First-principles data

According to optB88-vdW, Ta4Co3Ir3Al6 in C2 (remark: doubtful: it includes the strain energy of another functional's geometry) has an energy difference ΔE with respect to the Fmm2 arrangement having 75% dissimilar-atom pairs of -0.480 meV per atom.